With r²SCAN+rVV10 with HSE06 band edges, we obtain for hexagonal V2AlC(0001) on top of α-Zn2SiO4(21-31) (remark: this method failed a lab check: a barrier's change between two metals on one substrate) an electron barrier of 0.807 eV and a hole barrier of 4.04 eV. Calculations on MoTeS on ZrSeS with r²SCAN+rVV10 with HSE06 band edges (remark: this method failed a lab check: barrier for holes) yield a hole barrier from the lower sheet into the upper of -0.000904 eV. Calculations on α-PbBiVO5 with DFT (r2SCAN) yield a smallest cell that fits Ge(001) within 2% of 161 Å² and a strain at the best simple match to Ge(001) of 7.8 %. With DFT (r2SCAN), we obtain for Al in contact with AlSb(110) an interface energy of 1.01 J/m². With r²SCAN+rVV10 with HSE06 band edges, we obtain for cubic K2Pt(110) with a tetragonal SrHBr(001) overlayer a valence offset (film less substrate) of -2.51 eV and a conduction offset (film less substrate) of 0.439 eV. With r²SCAN+rVV10, we obtain for the (11-22) facet of hafnium tantalum germanide (Hf3Ta2Ge3) in P63/mcm, hexagonal a surface energy of 2.4 J/m². With r²SCAN with HSE06 band edges, we obtain for Pd2Si on InAs(110) (remark: this method failed a lab check: a barrier's change between two contacts on one III–V crystal; this method failed a lab check: a barrier's change between two nitrides or other such compounds on Si or Ge) an electron barrier of -0.450 eV and a hole barrier of 0.699 eV. Calculations on MgCl2/Bi2Se3 bilayer with r²SCAN+rVV10 with HSE06 band edges (remark: this method failed a lab check: barrier for holes) yield a hole barrier from the lower sheet into the upper of 2.89 eV. Calculations on Cd2AsBr in I-42d, tetragonal with HSE06 with spin-orbit coupling where it matters, at 300 K yield a density-of-states mass of the holes in HSE06 of 3.38 mₑ. With r²SCAN+rVV10, we obtain for β-BaB2O4(11-20) on a cubic SrCl2(110) substrate, coincidence cell 2 a work of separation of 0.708 J/m², a shortest distance across of 2.35 Å and an interface dipole of -0.965 eV. With r²SCAN with hybrid band edges, we obtain for amorphous AlPO4 on 4H-SiC (remark: a learned potential made the glass; this method failed a lab check: barrier for electrons) an electron barrier of 3.42 eV. Calculations on I-42d ZnGeP2(100) on Pcca BiGaO3(001) with r²SCAN+rVV10 with HSE06 band edges yield a valence offset (film less substrate) of 1.56 eV and a conduction offset (film less substrate) of 0.487 eV.